Computed values

## Li3LuZr3Ni4In3Bi in Cm
HSE06 results
magnetic moment: 0.00 Bohr magnetons per atom

## KC4 in Immm
r²SCAN+rVV10 results
magnetic moment: 0.00 Bohr magnetons per atom

## CoSbSe in Pbca
r2SCAN results
magnetic moment: 0.00 Bohr magnetons per atom

## Mn2OsGa in F-43m
OFR2 results
magnetic moment: 0.26 Bohr magnetons per atom

## ThZr2Pd in Cmcm
r2SCAN results
magnetic moment: 0.00 Bohr magnetons per atom

## Tm15H4O15F11 in P3m1
r2SCAN results
remark: 4f moments left out
magnetic moment: 0.00 Bohr magnetons per atom

## MnNiAs in Pnma
r2SCAN results
magnetic moment: 1.33 Bohr magnetons per atom

## SrThP2 in I41/amd
r²SCAN+rVV10 results
magnetic moment: 0.00 Bohr magnetons per atom

## Lu3HfCu4Sn4 in P-43m
r2SCAN results
magnetic moment: 0.00 Bohr magnetons per atom

## Sr2AuO3 in Immm
r2SCAN results
magnetic moment: 0.00 Bohr magnetons per atom

## Sc2TaC3 in Immm
r2SCAN results
magnetic moment: 0.00 Bohr magnetons per atom

## Sn3TaO8 in Immm
r2SCAN results
magnetic moment: 0.00 Bohr magnetons per atom

## WTc3 in P42/mmc
r2SCAN results
magnetic moment: 0.00 Bohr magnetons per atom

## Sc3ReOs2Ge2B in Amm2
r2SCAN results
magnetic moment: 0.00 Bohr magnetons per atom

## Co8As in I4/mmm
r2SCAN results
magnetic moment: 1.57 Bohr magnetons per atom

## ScO2H in R-3m
r2SCAN results
magnetic moment: 0.00 Bohr magnetons per atom

## Ca2N in Pbcn
r2SCAN results
remark: the magnetic order is undecided
magnetic moment: 0.28 Bohr magnetons per atom

## KLuMg4S6 in R-3m
HSE06 results
magnetic moment: 0.00 Bohr magnetons per atom

## ScCoAlB6 in Pmma
r2SCAN results
magnetic moment: 0.00 Bohr magnetons per atom

## Sm3BiO3 in P42/mnm
r2SCAN results
remark: 4f moments left out
magnetic moment: 0.00 Bohr magnetons per atom

## BaCaCeO4 in Pmc21
r2SCAN results
magnetic moment: 0.00 Bohr magnetons per atom

## MgTaNbO4 in Pmma
HSE06 results
magnetic moment: 0.00 Bohr magnetons per atom

## SrLaAl3O7 in Cmm2
r2SCAN results
magnetic moment: 0.00 Bohr magnetons per atom

## KAg2PS4 in I-42m
revTPSS results
magnetic moment: 0.00 Bohr magnetons per atom

## GeRuO4 in Cmmm
r2SCAN results
magnetic moment: 0.00 Bohr magnetons per atom

## Fe3Sn2S2 in R-3m
r2SCAN results
magnetic moment: 1.05 Bohr magnetons per atom

## Rh2B in Pbcn
r2SCAN results
magnetic moment: 0.00 Bohr magnetons per atom

## Bi2Nb3Te5 in I-43m
r²SCAN+rVV10 results
magnetic moment: 0.00 Bohr magnetons per atom

## CoCu2Ga2 in I4/mmm
r2SCAN results
magnetic moment: 0.16 Bohr magnetons per atom

## SrZnOTe in R3m
rev-vdW-DF2 results
magnetic moment: 0.00 Bohr magnetons per atom

## Cs4Sc2S5 in P-1
r2SCAN results
magnetic moment: 0.00 Bohr magnetons per atom

## Sb2TeSeS in R3m
r²SCAN+rVV10 results
magnetic moment: 0.00 Bohr magnetons per atom